First-principles data

| crystal | case | theory | remark | log₁₀(k_−1/s⁻¹), reverse step, per site with θ = 1 for each reacting adsorbate, T = 300 °C |
|---|---|---|---|---|
| the reaction N2H4* + Br* → NH2NH* + HBr* on Mo(110) precovered with 5.3 Br per nm² | 1.12 nm² cell | harmonic transition-state theory on r2SCAN+rVV10//rev-vdW-DF2 | the same calculation in rev-vdW-DF2 missed its lab check on clean surfaces' barriers; the layer rearranges into a higher form than its reference, and a lower one may exist | 6.6 |